DFT results

Formula	Space group	Case	Method	Result
ZrTe2	No. 186	-	HSE06+D3(BJ)	density of electronic states g(E) within roughly 0.2 eV on either side of the Fermi level 0.167 states/eV per atom
ZrTiIr6	No. 225	+0.8% uniaxial deformation along [001]	TM	density of electronic states g(E) within roughly 0.2 eV on either side of the Fermi level 0.717 states/eV per atom; strain energy Es 0.885 meV per atom; longitudinal stress in uniaxial tension (+) or compression (−) 2.790 GPa